First-principles data

Formula & System & Method & Length of the reacting C–H bond in the transition-state structure [Å] & Length of the reacting H–Ru bond in the transition-state structure [Å] & Length of the reacting C–Ru bond in the transition-state structure [Å] \\
\hline
clean Ru(0001) surface & reaction Ru(tmm)(CO)3 → C7H5O3Ru* + H* (by C-H scission; Ru(tmm)(CO)3 = tricarbonyl(trimethylenemethane)ruthenium) at a full inhibitor layer of FC6H4NH2 (bound by FC6H4NH2 → C6H5NF* + ½ H2; 2.5 per nm²), 1.57 nm² periodic slab model & r2SCAN+rVV10 & 1.53 & 1.81 & 2.15 \\